First-principles data

gallium substituting for silicon near the interface of amorphous SiO2 on amorphous InGaZnO4, interface 2, depth 5.7 Å into a-SiO2, 4 oxygen neighbors
functional: TASK
remark: one site in one model; shallow levels aren't counted
stable charge with the Fermi level at the VBM of amorphous InGaZnO4: 1 e
stable charge with the Fermi level at the CBM of amorphous InGaZnO4: -1 e

w-aluminum nitride, Sc-Si pair (Sc_Al–Si_Al), most stable configuration of each charge state
functional: r2SCAN
remark: not checked against measurements
transition level above valence band (+1/0): 4.50 eV
pressure coefficient of the transition level's height above the valence band (+1/0): 13 meV/GPa
pressure coefficient of the transition level's depth below the conduction band (+1/0): 29 meV/GPa

[TiO(C2H3NO2)(OH)2]²⁻ in aqueous solution, distorted square pyramidal, singlet, ligand bound by 1 O on N and 1 carbonyl O; ligand, in any protonation state: acetohydroxamate
functional: ωB97M-V/SMD//B3LYP-D4 with no outer waters
HOMO energy: -7.872 eV
LUMO energy (may be a diffuse state): 0.926 eV
continuum solvation energy: -894.6 kJ/mol
dipole moment (about the center of mass): 9.89 D

a single B adatom on W(211)
functional: PBEsol
distance to the nearest W atom (at the easiest hop's saddle): 2.14 Å
height above the clean surface's outermost atom (at the easiest hop's saddle): 0.84 Å
Bader charge (at the easiest hop's saddle): -0.63 e
magnitude of its Hirshfeld spin moment (at the easiest hop's saddle): 0.00 μB

a free-standing (011) film of 4 cation layers cut from polar orthorhombic (Pca21) Hf0.5Zr0.5O2, polar axis c, Hf and Zr in alternate planes, with 1 × (OH⁻ added on the positive face and H⁺ added on the negative face) per 37 Å² cell
functional: r2SCAN+rVV10
remark: not checked against measurements; the bare film is only metastable
energy change from the bare film (per pair of charges put on the faces, taking up H2O, negative if favorable): -3.421 eV

the reaction Ti(N(CH3)2)4(g) + 3/2 SiH3Cl(g) → TiSi(s) + 1/2 SiHCl3(g) + 4 CH3NCH2(g) + 4 H2(g)
functional: r2SCAN+rVV10//rev-vdW-DF2
remark: this method missed its lab check, putting depositions too far uphill
electronic reaction energy: 5.37 eV
reaction free energy with each gas at 1 bar (200 °C): 0.87 eV
reaction free energy with each gas at 1 bar (300 °C): 0.09 eV
reaction free energy with each gas at 1 bar (400 °C): -0.70 eV

gas-phase dissociation GeMe3(dmp)⁺ (rearranged) → GeMe2(dmp) + CH3⁺, dmp: 3-dimethylaminopropyl
functional: ωB97M-V//ωB97X-D3(BJ)
remark: not checked against measurements
dissociation energy at 0 K: 5.90 eV

OH-terminated α-cristobalite SiO2(101) with 4.9 single Si-OH groups per nm², band of the bend of OH bonded to Si (mixed with the Si-O stretch of OH bonded to Si; motion of the slab's own bonds; 4 modes per cell) at the reacting site after the step O-H* + SiMe3Cl → O-SiMe2Cl* + CH4, in-plane cell area of 1.6 nm²
functional: PBEsol
remark: such values missed their lab check in r2SCAN+rVV10; the product may have lower forms
harmonic wavenumber (intensity-weighted mean): 882 cm-1

MgZnO2 (Pmc21) with F replacing 6.25% of the O atoms, i.e. 2.6×10²¹ F atoms per cm³, ordered alloy, periodic array of neutral dopants, site beside 2 Mg and 2 Zn, at the undoped r2SCAN lattice, site symmetry m, no spin-orbit coupling
functional: r2SCAN
remark: not checked against measurements; another form is close in energy, and other methods may prefer it
Fermi level above the conduction band edge (undoped host with as many electrons in jellium): 1.576 eV

H interstitial in amorphous In-Ga-Zn-O (In:Ga:Zn = 2:1:2)
functional: r2SCAN
remark: a learned potential made the glass; the activation energy is too high, to judge by measurements
standard deviation over samples of the long-range migration barrier from the deepest site (charge +1): 0.16 eV

HCOO adsorbate on the Ru(10-15) slab with a pre-existing adlayer of 1.8 Cp rings/nm², in-plane cell area 1.69 nm²
functional: RPBE//rev-vdW-DF2
remark: the same calculation in rev-vdW-DF2 missed its lab check on clean surfaces; the clean surface's cell may differ in width
change in adsorption energy from the clean surface (positive if weaker): -0.02 eV

Al2SbAs (P-4m2), Mn interstitial, chemically ordered alloy
functional: HSE06
remark: a lower state may be missing; a further charge may be stable; this method missed its lab check
highest stable charge: 2 e
lowest stable charge: 0.00 e

amorphous In-Ga-Zn oxide (In:Ga:Zn = 2:3:1), O atom (bonded to 1 In, 1 Ga and 1 Zn; 2.99 Å from the defect) at an O vacancy holding one H (charge +1; as H on metal; the missing O was bonded to 2 In, 1 Ga and 1 Zn; nearest metals Ga at 2.1 Å, In at 2.2 Å, Zn at 2.3 Å, In at 2.9 Å and Ga at 3.5 Å)
functional: HSE06 on r2SCAN geometries
remark: such values missed their lab check; a learned potential made the glass
quadrupole coupling C_Q of ¹⁷O: 4.44 MHz

cubic yttrium oxide, Hf-vacancy pair (Hf_Y–V_Y), charge -1, spin 1/2, on the Y site with 6 O at a mean 2.28 Å and the Y site with 6 O at a mean 2.28 Å, about C1 symmetry, nucleus: O with 4 Y at 2.26 to 2.33 Å, 2.79 Å from the atom with the most spin
functional: r2SCAN on HSE06 geometries
remark: this charge is never the stable one
quadrupole coupling eQVzz/h of ¹⁷O: -1.56 MHz
net spin on the atom (in its Voronoi cell): 0.059 electrons

amorphous In-Zn oxide (In:Zn = 1:5), Zn atom (bonded to 3 O; to 4 O without the defect; 2.32 Å from the defect) at interstitial H (charge -1; as a hydroxyl; nearest metals Zn at 2.2 Å, Zn at 2.3 Å, Zn at 2.4 Å, Zn at 2.4 Å and Zn at 2.5 Å)
functional: LAK on r2SCAN geometries
remark: such values missed their lab check; a learned potential made the glass; metals trap two of the electrons, and in HSE06 such forms are almost never as stable as charge +1; includes a lasting rearrangement of the glass
quadrupole coupling C_Q of ⁶⁷Zn: -18.9 MHz

bare In0.25Ga0.75N(10-10) surface, reaction Ga(CH3)3(g) → Ga(CH3)2* + CH3* (dissociative adsorption; Ga(CH3)2 goes to the N atom and CH3 to the Ga atom) at two bonded surface atoms (bare Ga and bare N), A = 1.39 nm² per surface cell
functional: r2SCAN+rVV10
remark: one random arrangement of the alloy
length of the new Ga-N bond in the product: 1.90 Å
length of the new C-Ga bond in the product: 1.97 Å

interstitial H near the interface of amorphous La2O3 on amorphous HfO2, 5.2 Å into the amorphous HfO2 from interface 1, bonded to 1 O at charge +1, bonded to 3 Hf at charge -1
functional: HISS
remark: one site in one model; one charge is only metastable; the H stays a proton, with its electrons on the stack's own atoms; the same calculation in HSE06 missed its lab check
transition level above valence band of amorphous La2O3 (+1/0): 5.36 eV

clean Si(001)-(2×1) surface, band of the antisymmetric Sn-H stretch of SnH2 bonded to Ge (one mode per cell) at the reacting site after the step SnH4(g) → SnH3* + H* (at neighbouring atoms of two dimers in one row (bare Si and bare Ge)), in-plane cell area of 2.4 nm²
functional: PBEsol
remark: not checked against measurements; the product may have lower forms
infrared intensity (per cell, field normal to the surface): 2.3 km/mol

the reaction MoO2Cl2* → MoO2Cl* + Cl* on Si-terminated Mo3Si(110) precovered with 3.7 N(CH3)2 per nm², 1.35 nm² cell
functional: harmonic transition-state theory on RPBE//rev-vdW-DF2
remark: the layer rearranges into a higher form than its reference, and a lower one may exist; the search may have missed a lower arrangement of the layer; may be too fast, as any rise to the separated fragments isn't counted; the reactant is unbound in this method, so this means little
log10 of the forward rate constant in s⁻¹ (200 °C): 6.6
log10 of the forward rate constant in s⁻¹ (300 °C): 7.7
log10 of the forward rate constant in s⁻¹ (400 °C): 8.5

ScAl (Pm-3m), free-standing 0.78 nm diameter [110] nanowire, 12 atoms per repeat, as Al6Sc6
functional: PBEsol on rescaled r2SCAN geometries
largest atomic magnetic moment: 0.31 μB
lowest atomic magnetic moment (negative if opposed to the largest): -0.05 μB
net sum of the atomic magnetic moments (per 12-atom cell): 0.64 μB

Ge4SeS3 (P-1), interstitial C, an ordered alloy
functional: r2SCAN+rVV10
remark: the spin is unsure; a lower state may be missing
unpaired electrons (charge +2): 0.0
unpaired electrons (charge +1): 1
unpaired electrons (charge 0): 0.0
unpaired electrons (charge -1): 1
unpaired electrons (charge -2): 0.0
local moment on the C atom (charge +1, in its PAW sphere): 0.14 μB

Ta (Im-3m), free-standing 1.97 nm diameter [111] nanowire, 48 atoms per repeat, 300 K, current along the wire, by projection on atomic spheres
functional: r2SCAN
remark: its moments are unsure; another spin state competes; the k-mesh may miscount a channel
share of the ballistic conductance (on the undercoordinated atoms): 49.0 %

fluorinated (-111) facet of m-HfO2 carrying 18.3 F per square nanometre, ligand transfer F* + SiH4 → H* + SiH3F, which hands H to a top Hf atom (originally bonded to 5 F and 3 O), surface area of 1.31 nm² per cell
functional: r2SCAN+rVV10
remark: the product has a lower form; the starting site has a lower form; the surface is metastable, as it has a lower form
zero-point correction to the reaction energy (from the separated reactants to the separated products): 0.03 eV

gallium phosphide (F-43m), under (111)[11-2] shear, all other stress components relaxed
functional: r2SCAN
distance between the Ga-P neighbours that the load stretches most (at 0% shear strain): 2.361 Å
distance between the Ga-P neighbours that the load stretches most (at 1.4% shear strain): 2.361 Å
distance between the Ga-P neighbours that the load stretches most (at 3.5% shear strain): 2.362 Å
distance between the Ga-P neighbours that the load stretches most (at 7% shear strain): 2.366 Å
distance between the Ga-P neighbours that the load stretches most (at 10.5% shear strain): 2.371 Å
distance between the Ga-P neighbours that the load stretches most (at 14% shear strain): 2.378 Å

an extra Rh atom in amorphous La2Si2O7, charge 0, mean over cells' lowest sites
functional: HSE06 on r2SCAN geometries
remark: not checked against measurements; a learned potential made the glass
solution energy (against a free Rh atom): -2.28 eV

platinum dialuminide (Fm-3m), Sn diffusing by the vacancy mechanism, occupying the Al lattice site, associated with a missing Al atom
functional: r2SCAN
Bader charge of Sn (in the lowest state): 0.58 e
magnetic moment of Sn (in the lowest state): 0 μB
relaxation volume (in the lowest state): 2.6 Å³
shortest Sn-Pt distance (in the lowest state): 2.63 Å
shortest Sn-Al distance (in the lowest state): 2.98 Å

4H-SiC (space group P6₃mc) in which Pb replaces 2.78% of the C atoms (1.3×10²¹ cm⁻³), neutral dopant superlattice, h site with 4 Si nearest neighbors, lattice fixed at the undoped r2SCAN value, 3m site
functional: r2SCAN
remark: not checked against measurements; another form is close in energy, and other methods may prefer it
lattice strain along c if the cell were freed: 1.209 %
lattice strain perpendicular to c if the cell were freed: 1.129 %
linear lattice strain per dopant density: 8.60 Å³
calculated change in the band gap from the dopants' lattice strain alone: -0.002 eV

gaseous Ge(NMe2), name: (dimethylamido)germanium
functional: binary-encounter-Bethe (BEB) theory on G0W0 levels//ωB97X-D3(BJ)
remark: not checked against measurements
total electron-impact ionization cross section at 50 eV: 12.5 Å²
total electron-impact ionization cross section at 70 eV: 12.7 Å²
total electron-impact ionization cross section at 100 eV: 12.0 Å²
total electron-impact ionization cross section at 200 eV: 9.19 Å²
total electron-impact ionization cross section at 500 eV: 5.24 Å²
total electron-impact ionization cross section at 1000 eV: 3.14 Å²

N transfer from adsorbed N2O to the surface, leaving adsorbed NO, on Rh(111) already bearing 1.9 MeCp ligands per square nanometer, in-plane cell area 1.57 nm²
functional: harmonic transition-state theory on rev-vdW-DF2
remark: this method missed its lab check on clean surfaces' barriers
log10 of the forward rate constant in s⁻¹ (200 °C): 9.3
log10 of the forward rate constant in s⁻¹ (300 °C): 9.9
log10 of the forward rate constant in s⁻¹ (400 °C): 10.3
log10 of the backward rate constant in s⁻¹ (300 °C, per site at unit coverages): -5.3
log10 of the reaction probability per collision from the gas (300 °C, if the layer doesn't block it): -0.1

rutile SnO2 (P42/mnm), Zn on Sn's site, net spin 2 μB at charge 0 and 1 μB at charge -1
functional: HSE06
remark: the same atoms are lower as another defect; such energies were too low in their lab check
vertical emission energy if radiative (electron capture at charge 0): 0.57 eV
vertical photoionization energy (electron release from charge -1): 2.81 eV
vertical photoionization energy (hole release from charge 0): 2.29 eV

silicon vacancy (V_Si) in the vicinity of the Si(001)-HfO2 interface, 1.6 Å into the Si from interface 2, the lower (001) face of Si against HfO2, at a site bonded to 4 Si
functional: HSE06
remark: one site in one model; the defect moves or rebonds away from this site; includes a wider rearrangement of the stack; not converged with the cell's size; a charge may be bound only by the small cell; this method missed its lab check
transition level above valence band of Si (+1/-1): 0.89 eV
transition level below conduction band of Si (+1/-1): 0.23 eV
transition level above valence band of amorphous HfO2 (+1/-1): 3.74 eV
transition level below conduction band of amorphous HfO2 (+1/-1): 1.81 eV

α-alumina (R-3c), Zn-Zr pair (Zn_Al–Zr_Al), most stable configuration of each charge state
functional: HSEsol
remark: not checked against measurements
relaxation volume (charge -1, Fermi level at the valence band top): 17.2 Å³
relaxation volume (charge -1, Fermi level at the conduction band bottom): 9.2 Å³